Within r2SCAN, Hf2AlSn (P21/m, no. 11) is found to have a worst-axis resistivity scaling figure of merit ρ0 × λ of 32.6 ×10⁻¹⁶ Ω m².